Simulation summary

LuAg<sub>2</sub>GaO<sub>4</sub> [P-1, triclinic] (P-1 configuration) was studied in PBEsol0 (remark: doubtful: it includes the strain energy of another functional's geometry), where its energy relative to the C2/m order equals -14.72 meV/atom.
Sr<sub>2</sub>HfZrO<sub>6</sub> [Pmna, orthorhombic] was studied in DFT-PBEsol, where its energy relative to the C2/m order equals 0.531 meV/atom.
ordered Hf<sub>0.75</sub>Zr<sub>0.25</sub>Se<sub>2</sub> [P2/m, monoclinic] was studied in rev-vdW-DF2 (remark: doubtful: it includes the strain energy of another functional's geometry), where its energy relative to the C2/m order equals -0.096 meV/atom.